Computed values

- Hf4Ir2Pd2Sn2SbAs (Pm), (10-1) surface: r2SCAN meta-GGA specific surface energy 1.22 J/m^2
- (0001)-oriented CsPt2Te3 surface (R-3m): r2SCAN+rVV10 specific surface energy 0.18 J/m^2
- (102)-oriented CaAu2Ge2 surface (I4/mmm): r2SCAN meta-GGA specific surface energy 0.67 J/m^2
- (010)-oriented Ba8SnO6 surface (Amm2): r2SCAN meta-GGA specific surface energy 0.38 J/m^2
- (112)-oriented TlAgZnSiS4 surface (I-4): r2SCAN+rVV10 specific surface energy 0.47 J/m^2
- (100)-oriented BaCu2O2 surface (I4_1/amd): r2SCAN+rVV10 specific surface energy 0.79 J/m^2
- (10-11)-oriented Hf2N2Te surface (P-3m1): DFT (PBEsol) specific surface energy 0.91 J/m^2
- (111)-oriented TiNbAl2 surface (Amm2): r2SCAN meta-GGA specific surface energy 1.94 J/m^2
- ScCo2Al (Fm-3m), (311) surface: r2SCAN meta-GGA specific surface energy 2.12 J/m^2
- (20-1)-oriented Pb8Ti15MoO40 surface (Cm): r2SCAN meta-GGA (remark: may be polar) specific surface energy 0.83 J/m^2
- (01-12)-oriented Ni3CoTe8 surface (R-3m), spin-unpolarized: r2SCAN meta-GGA specific surface energy 0.42 J/m^2
- Ti9O2N4 (P-3c1), (11-26) surface: r2SCAN meta-GGA specific surface energy 2.30 J/m^2
- (001)-oriented Ag2BiCl2F3 surface (P-1): r2SCAN meta-GGA specific surface energy 0.17 J/m^2
- (01-12)-oriented ZnNi4O8 surface (R-3m): r2SCAN meta-GGA specific surface energy 1.05 J/m^2
- (131)-oriented BaHgSe2 surface (Cmc2_1): r2SCAN+rVV10 specific surface energy 0.49 J/m^2
- In2Se (indium(I) selenide) (P-3m1), (0001) surface plane: r2SCAN+rVV10 specific surface energy 0.43 J/m^2